DFT results

r2SCAN+rVV10 predicts that Tl₂AgTaS₄ (space group #8) has a bulk elastic modulus of 23 GPa.

DFT (PBE) predicts that CaGeB₃ (space group #12) has a bulk elastic modulus of 102 GPa.

DFT (r2SCAN) predicts that WRe₂Ni₂Os (space group #51) has a bulk elastic modulus of 336 GPa.

r2SCAN+U gives Cs₃Fe₂W₉O₃₀ (space group #1) a bulk elastic modulus of 99 GPa.

r2SCAN+U gives CrReO₃F₃ (space group #1) a bulk elastic modulus of 34 GPa.

DFT (PBE) predicts that V₅SnB₂ (space group #140) has a bulk elastic modulus of 173 GPa.

r2SCAN+rVV10 gives BaPdS₂ (space group #63) a bulk elastic modulus of 49 GPa.

DFT (r2SCAN) gives C14 ScOs₂ a bulk elastic modulus of 252 GPa.

DFT (r2SCAN) gives TaBO4 (space group I41/a) a bulk elastic modulus of 321 GPa.

DFT (r2SCAN) predicts that CsPaOCl4 (space group P4/mcc) (no spin) has a bulk elastic modulus of 18 GPa.

DFT (r2SCAN) predicts that LiYS₂ (space group #166) has a bulk elastic modulus of 51 GPa.

DFT (r2SCAN) gives Ni₄GaAs (space group #31) a bulk elastic modulus of 174 GPa.

r2SCAN+rVV10 predicts that hexagonal K3Bi (space group P63/mmc) has a bulk elastic modulus of 13 GPa.

r2SCAN+rVV10 gives Tl3Hg2ScO3 (space group P21/m) a bulk elastic modulus of 28 GPa.

DFT (r2SCAN) gives Y6CoTe2 (space group Amm2) (no spin) a bulk elastic modulus of 60 GPa.

r2SCAN+rVV10 predicts that CsAg₃Tl₂P₂ (space group #166) has a bulk elastic modulus of 36 GPa.

r2SCAN+rVV10 predicts that Ag₃SbTe₃ (space group #148) has a bulk elastic modulus of 40 GPa.

r2SCAN+rVV10 predicts that Tl4BaSnTe4 (space group P2/m) has a bulk elastic modulus of 27 GPa.

DFT (r2SCAN) gives NaLuCr2O8 (space group I-4) a bulk elastic modulus of 96 GPa.

DFT (r2SCAN) gives Na₂BeP (space group #129) a bulk elastic modulus of 21 GPa.

r2SCAN+rVV10 gives Ag₂PbTe₂ (space group #164) a bulk elastic modulus of 52 GPa.

r2SCAN+rVV10 gives CdB₂O₄ (space group #15) a bulk elastic modulus of 94 GPa.

DFT (PBE) predicts that W has a bulk elastic modulus of 306 GPa. As measured, W (Im-3m) has a bulk modulus of 311 GPa (293 K).

DFT (r2SCAN) predicts that Pd₂ZnAl (space group #225) has a bulk elastic modulus of 167 GPa.